Computed values

At the r2SCAN level, trigonal BiAlRhO6 (P-31c) shows an O quadrupolar coupling constant C_Q (absolute value) of 6.08 MHz and a highest O NQR frequency of 1.64 MHz.
At the r2SCAN level, tetragonal ZrCuSi (P4/nmm) shows a Cu quadrupolar coupling constant C_Q (absolute value) of 4.74 MHz, a highest Cu NQR frequency of 2.37 MHz, a silicon electric field gradient (V_zz) of 0.97 ×10²¹ V/m² and a η_Q(Si) of 0.00.
According to r2SCAN, Ag4SeS (P4mm) has a S quadrupolar coupling constant C_Q (absolute value) of 1.42 MHz and a highest S NQR frequency of 0.710 MHz.
According to r²SCAN+U+rVV10, Rb2WBr2Cl4 (I4/mmm) has a Cl quadrupolar coupling constant C_Q (absolute value) of 22.0 MHz and a highest Cl NQR frequency of 11.4 MHz.